Computed values

Calculations on a Ge DB backed by three Ge atoms near the Ge(001)/Al$_{2}$O$_{3}$ interface (0.6 Å into the Ge from interface 2, the lower (001) face of Ge against Al2O3, total charge 0, reaction: among the atoms of Ge• + HCl, a step that breaks O-Al, Al-Cl, O-H and Al-Cl and forms Ge-Cl, Ge-H and Al-O) with LC-ωPBE (remark: one path at one site in one model; not checked against measurements) yield a reaction energy (final less initial state) of 2.09 eV.